First-principles data

1. NaCuO2 (Cmcm): a learned potential, on slabs that it relaxed and DFT didn't average surface energy of the equilibrium crystal shape from slabs relaxed with a machine-learned potential rather than DFT 0.49 J/m2, surface area share of the dominant form in the equilibrium morphology (slabs relaxed by ML potential, not DFT) 68 %, flatness of the equilibrium crystal shape from slabs relaxed with a machine-learning potential rather than DFT 2.2, elongation of the equilibrium crystal shape from slabs relaxed with a machine-learned potential rather than DFT 1.95, Wulff particle sphericity Ψ (surface slabs relaxed by a machine-learning force field, not DFT) 0.73
2. orthorhombic LaTi3SnSb3 (Fmmm): a learned potential, on slabs that it relaxed and DFT didn't average surface energy of the equilibrium crystal shape from slabs relaxed with a machine-learned potential rather than DFT 1.04 J/m2, surface area share of the dominant form in the equilibrium morphology (slabs relaxed by ML potential, not DFT) 45 %, flatness of the equilibrium crystal shape from slabs relaxed with a machine-learning potential rather than DFT 1.91, elongation of the equilibrium crystal shape from slabs relaxed with a machine-learned potential rather than DFT 1.01, Wulff particle sphericity Ψ (surface slabs relaxed by a machine-learning force field, not DFT) 0.87